{"compound": "dissociation step *CCHCCO → *CCHC + *CO on the (10-15) facet of Ru", "method": "harmonic transition-state theory on optB88-vdW//rev-vdW-DF2", "remark": "the same calculation in rev-vdW-DF2 missed its lab check on barriers", "log10 of the rate constant of the forward reaction in s⁻¹ at 200 °C": 9.9, "log10 of the rate constant of the forward reaction in s⁻¹ at 300 °C": 10.6, "log10 of the rate constant of the forward reaction in s⁻¹ at 400 °C": 11.1, "lg(k_rev/s⁻¹) at 300 °C, site-normalised, unit coverages": 4.1}
{"compound": "Si-terminated PtSi(011) with one Si atom in the surface plane replaced by B", "system": "b < a < c setting", "method": "BEEF-vdW on rescaled rev-vdW-DF2 geometries", "remark": "the same calculation in rev-vdW-DF2 missed its lab check on pure metals", "energy change on replacing one silicon atom with boron drawn from gaseous BH3 less 3/2 H2, the removed atom going to solid silicon [eV]": 0.25, "seg. energy (ref. like site at depth 5.1 Å, negative favors this site) [eV]": -0.24}
{"compound": "bare Au(111)", "system": "ordered monolayer of the phosphonic acid C18H39O3P (R-PO(OH)2 → RPO3H* + ½ H2, R = octadecyl), 4.58 molecules per nm², 1 per cell", "method": "rev-vdW-DF2", "remark": "not checked against measurements; without the herringbone reconstruction", "reaction energy per molecule relative to the uncoated surface and gas-phase molecules (negative = favorable) [eV]": -1.89, "energy change per unit area on reaction of the gas with the uncoated surface (negative if energy is released) [eV/nm²]": -8.7, "surface work function prior to functionalisation [eV]": 5.44}
{"compound": "Ti adatom on freestanding monolayer β-antimonene", "method": "r2SCAN+rVV10", "remark": "not checked against measurements", "binding energy of the free neutral atom to the sheet (positive if bound) [eV]": 3.29}
{"compound": "aqueous oxidation of the Si-Si bond of SiH(SiH3)2-SiH3 (a cluster model of silicon) by H2O2 with F⁻", "system": "3 extra explicit H2O, preassociated etchant at 1 mol/L, multistep oxidation", "method": "ωB97M-V/SMD//B3LYP-D4", "remark": "this method missed its lab check; the change with temperature is unreliable", "Gibbs energy of activation at 80 °C taken as the largest increase from the reactants or any preceding minimum [kJ/mol]": 117.4, "log10 of the Eyring rate constant per bond (s⁻¹) at 80 °C and 1 M preassociated etchant": -4.5}
{"compound": "cubic PtAg3 intermetallic", "space_group": "Pm-3m, cubic", "system": "crystal structure from r2SCAN", "method": "HSE06 + Boltzmann transport with a constant mean free path", "remark": "the same calculation in r2SCAN missed its lab check", "ordinary Hall coefficient for ω_cτ ≪ 1 at 295 K (R_H < 0 for electrons) [×10⁻¹⁰ m³/C]": -0.470}
{"compound": "amorphous InGaZnO4", "system": "O atom (bonded to 3 Ga; 2.55 Å from the defect) at an O vacancy holding one H (charge -1; as H on metal; the missing O was bonded to 1 In, 1 Ga and 1 Zn; nearest metals In at 1.6 Å, Ga at 1.7 Å, Zn at 2.5 Å, Zn at 2.7 Å and Ga at 3.7 Å)", "method": "r²SCAN", "remark": "not checked against measurements; a learned potential made the glass; metals trap two of the electrons, and in HSE06 such forms are almost never as stable as charge +1; without the cell's charged background, about 0.2 eV higher per unit of positive charge; with the core hole its sign may differ", "initial-state chemical shift of the O 1s binding energy from its mean in the defect-free film [eV]": 0.40, "initial-state chemical shift of the O 1s XPS binding energy from the same atom's defect-free value [eV]": -0.34}
{"compound": "tetragonal lutetium palladium silicide (LuPd2Si2)", "space_group": "I4/mmm, tetragonal", "method": "r2SCAN + spin-orbit coupling", "remark": "not checked against measurements", "ballistic conductance per unit area across the (001) plane [×10¹⁵ S/m²]": 0.830, "ballistic conductance per unit area across the (100) plane [×10¹⁵ S/m²]": 0.576, "ballistic conductance per unit area across the (110) plane [×10¹⁵ S/m²]": 0.554, "ballistic conductance per unit area across the (101) plane [×10¹⁵ S/m²]": 0.631, "ballistic conductance per unit area across the (111) plane [×10¹⁵ S/m²]": 0.577, "average Sharvin conductance per unit area over all plane orientations [×10¹⁵ S/m²]": 0.674}
{"compound": "amorphous mixed oxide of indium, gallium and zinc in the atomic proportions 1:3:2", "system": "Ga atom (bonded to 5 O; 3.79 Å from the defect) at an O vacancy (charge 0; the missing O was bonded to 1 In, 1 Ga and 2 Zn; nearest metals Ga at 1.5 Å, Zn at 1.5 Å, Zn at 2.3 Å, In at 2.7 Å and Ga at 3.4 Å)", "method": "r²SCAN", "remark": "not checked against measurements; a learned potential made the glass; with the core hole its sign may differ", "initial-state chemical shift of the Ga 1s binding energy from its mean in the defect-free film [eV]": 0.09, "initial-state chemical shift of the Ga 1s XPS binding energy from the same atom's defect-free value [eV]": -0.09}
{"compound": "N_O defect in a-In-Ga-Zn-O with a cation ratio of In:Ga:Zn = 5:1:3", "system": "O site originally coordinated by Ga (1.88 Å) and three In (2.16, 2.18 and 2.23 Å)", "method": "HSE06 (relaxed in HSE06)", "remark": "a learned potential made the glass; not checked against measurements, and a related check on crystals missed; one site in one model", "(+/0) donor level below the conduction band [eV]": 0.44, "(0/−) acceptor level below the conduction band [eV]": 0.53, "(+/−) transition level above the valence band [eV]": 1.60, "(+/0) donor level above the valence band [eV]": 1.64, "(0/−) acceptor level above the valence band [eV]": 1.55}
{"compound": "elementary step AlI2* + * → AlI* + I* on Al3Ta(110) with Al termination", "method": "optB88-vdW//rev-vdW-DF2", "remark": "the same calculation in rev-vdW-DF2 missed its lab check; the top lies below the separated reactants or products", "forward barrier E_a,fwd, referenced to the adsorbed reactant [eV]": 0.31}
{"compound": "aluminium nitride", "system": "In_Al, charge 0, atom: N with 3 Al at 1.86 to 1.88 Å and 1 In at 2.09 Å, 2.1 Å from the defect", "method": "PBEsol ΔSCF on r2SCAN geometries", "remark": "such values missed their lab check", "N 1s core-electron binding energy shift (ΔCEBE) relative to the pristine lattice [eV]": -0.11}
{"compound": "tetragonal BaTiO3", "space_group": "P4mm", "system": "Ta on Ti's site", "method": "DD-RSH-CAM", "remark": "the perfect host is probably unstable at 0 K; this method missed its lab check on levels", "PL band width W(300 K) for hole capture by the 0 state [eV]": 0.75}
{"compound": "a free-standing (011) film of 8 cation layers cut from polar orthorhombic (Pca21) HfO2", "system": "polar axis c, with 2 H2O taken up on each face per 37 Å² cell", "method": "PBEsol on r2SCAN+rVV10 geometries", "remark": "not checked against measurements; includes the effect of the field from its faces' net charge", "surface excess energy per unit area relative to the parent crystal and gaseous H2O at 0 K, averaged over both sides [J m-2]": 0.329, "relative energy ΔE taking the bulk m-phase (P21/c) and isolated H2O at 0 K as zero [meV per cation]": 155.2}
{"compound": "gas-phase reaction Al(CH3CH(CH3)O)(CH3)2 + Si(OCH3)(OSiH3)3 → Al(CH3CH(CH3)O)(CH3O)(CH3) + Si(CH3)(OSiH3)3", "system": "second reactant: a molecular model of a methoxy group; surface modeled: silica", "method": "transition-state theory with Eckart tunneling on PW6B95-D3(BJ)//ωB97X-D3(BJ)", "remark": "not checked against measurements", "log₁₀ of the rate coefficient in cm³ molecule⁻¹ s⁻¹ at 100 °C in the high-pressure limit": -21.3, "log₁₀ of the rate coefficient in cm³ molecule⁻¹ s⁻¹ at 200 °C in the high-pressure limit": -20.8, "log₁₀ of the rate coefficient in cm³ molecule⁻¹ s⁻¹ at 300 °C in the high-pressure limit": -20.4, "log₁₀ of the rate coefficient in cm³ molecule⁻¹ s⁻¹ at 400 °C in the high-pressure limit": -20.1}
{"compound": "2H-tungsten(IV) sulfide", "system": "Sc_W, atoms exchanged with reservoirs of the pure elements", "method": "HSE", "remark": "a hybrid suits this metal reservoir poorly; not checked against measurements", "ΔH_f (E_F = E_VBM + E_g/2) [eV]": -0.57, "favoured charge state with the Fermi energy at the middle of the band gap [e]": -1, "formation energy at the VBM for charge state -1 [eV]": 0.22, "formation energy at the VBM for charge state -2 [eV]": 1.19}
{"compound": "Si-doped tetragonal HfO2 (P42/nmc, 12.5% cation substitution) with dopants sequentially filling adjacent cation planes perpendicular to the a axis of the polar phase", "system": "fully relaxed Hf28Si4O64 supercell", "method": "HSE", "remark": "the same calculation in r2SCAN+rVV10 missed its lab check; the tetragonal cell is distorted, and is tetragonal only on average", "mean static relative permittivity at constant strain": 29.9, "smallest principal static relative permittivity, strain-clamped": 18.0, "intermediate principal static dielectric constant at constant strain": 34.1, "highest principal static k value at fixed strain": 37.6}
{"compound": "aqueous Ge-H bond hydrolysis in Ge(GeH3)(OH)2-H (a Ge model cluster)", "system": "3 additional explicit water molecules, pure water, associative mechanism", "method": "LC-ωPBE-D3(BJ)/SMD//B3LYP-D4", "remark": "this method missed its lab check; in ωB97M-V/SMD it lies below a neighboring minimum, so is no barrier from that side", "G_rel of the 1st TS (Ge–O formation with 2-fold H transfer, 25 °C, separated reactants as reference) [kJ/mol]": 92.2}
{"compound": "CHC* + O* → C2* + OH* on Mo(111)", "method": "harmonic transition-state theory on rev-vdW-DF2", "remark": "this method missed its lab check on barriers", "log10 of the forward rate constant in s⁻¹ at 200 °C, per site at unit coverages": 3.8, "log10 of the forward rate constant in s⁻¹ at 300 °C, per site at unit coverages": 5.4, "log10 of the forward rate constant in s⁻¹ at 400 °C, per site at unit coverages": 6.5, "lg(k_rev/s⁻¹) at 300 °C, site-normalised, unit coverages": 7.9}
{"compound": "aqueous cleavage of the Sn-O bond of Sn(OH)3-OIn(OH)2(H2O) (a cluster model of an oxide of In, Ga, Zn or Sn, such as IGZO or ITO) by H3PO4", "system": "plus 3 explicit H2O, etchant conc. 1 M, route beginning with attachment of the incoming group to the metal", "method": "r2SCAN-D4/SMD//B3LYP-D4", "remark": "this method missed its lab check; includes the metal's uptake of water; the metal may hold too few waters; forms with a further bridge, which can be much lower, were left out", "ΔG(separated reactants → reactant complex) at 25 °C [kJ/mol]": -122.5, "first transition-state free energy referenced to the reactants at infinite separation (tin–oxygen bond formation, 25 °C) [kJ/mol]": -88.9, "relative free energy ΔG of IM1 at 25 °C (bond still intact, new ligand other than water at the metal centre, separated reactants taken as zero) [kJ/mol]": -134.7, "Gibbs energy at 25 °C of the second transition state, where the tin–oxygen bond forms, referenced to infinitely separated reactants [kJ/mol]": -114.9, "G(INT2) − G(separated reactants) at 25 °C (bond intact, new non-aqua ligand on the metal) [kJ/mol]": -141.0, "TS3 free energy vs. free reactants (Sn-O bond rupture, 25 °C) [kJ/mol]": -72.8}
{"compound": "one-layer-thick CuInP2S6 sheet with a CuInP2S6-type crystal structure", "system": "ε_xx = ε_yy = -1%, relaxed from a polar configuration, dipole along +z", "method": "r2SCAN+rVV10", "remark": "this method missed its lab check", "height of the mobile cation above the layer's middle [Å]": 1.364}
{"compound": "amorphous Al2O3 surface with an OH density of 7.2 nm⁻²", "system": "reaction TiCl4 → TiCl3* + Cl*, 10 Pa gas pressure, 1.11 nm² cell", "method": "transition-state theory on r2SCAN+rVV10", "remark": "this method missed its lab check on sticking probabilities; an unconfirmed saddle; one patch of a glass that a learned potential made; other bonds change too; the product can fall back, so it assumes a further step that takes 1 s; the saddle may be that of another motion; the slab has a lower form; with estimated vibrations", "log₁₀ of the net reaction rate per surface site (s⁻¹) at 150 °C, side reactions ignored": -3.5, "log₁₀ of the net reaction rate per surface site (s⁻¹) at 250 °C, side reactions ignored": -3.0, "log₁₀ of the net reaction rate per surface site (s⁻¹) at 350 °C, side reactions ignored": -4.1, "log₁₀ of the net reaction rate per surface site (s⁻¹) at 450 °C, side reactions ignored": -5.5}
{"compound": "Si-terminated C49-TiSi2(021) slab (cell edges a < c < b) with adsorbed SiH3N(CH3)2", "method": "RPBE//rev-vdW-DF2", "remark": "the same calculation in rev-vdW-DF2 missed its lab check; the surface itself rearranges", "ΔE_ads (negative for stable adsorption) [eV]": -0.02, "formation energy w.r.t. CH4(g) + NH3(g) + SiH4(g) + H2(g) [eV]": 2.11}
{"compound": "SiH2SiH2–MoSi2(110) adsorption system (tetragonal substrate, molybdenum/silicon surface termination)", "method": "optB88-vdW//rev-vdW-DF2", "remark": "the same calculation in rev-vdW-DF2 missed its lab check", "formation energy referenced to gas-phase SiH4 and H2 [eV]": -1.59}